Calculated properties

SrCaIr2 in Amm2; DFT (r2SCAN); states at Fermi level with spin-orbit coupling: 0.46 per eV per atom
Hf2MoAl3 in R-3m; DFT (r2SCAN); states at Fermi level with spin-orbit coupling: 0.62 per eV per atom
Fe2Sb3As in Pm; DFT (r2SCAN); states at Fermi level with spin-orbit coupling: 0.29 per eV per atom
orthorhombic Cu2Au4Ge in Cmmm; DFT (r2SCAN); states at Fermi level with spin-orbit coupling: 0.33 per eV per atom
cubic HfAu3Al in Pm-3m; DFT (r2SCAN); states at Fermi level with spin-orbit coupling: 0.43 per eV per atom
trigonal Hf3ZrP4 in P3m1; DFT (r2SCAN); states at Fermi level with spin-orbit coupling: 0.27 per eV per atom; cohesive energy with spin-orbit coupling: 6.12 eV/atom
monoclinic NiIr2 in Cm; DFT (r2SCAN); states at Fermi level with spin-orbit coupling: 1.11 per eV per atom; cohesive energy with spin-orbit coupling: 5.73 eV/atom
Hf3ZrZn4 in P4/mmm; DFT (r2SCAN); states at Fermi level with spin-orbit coupling: 0.20 per eV per atom; cohesive energy with spin-orbit coupling: 3.95 eV/atom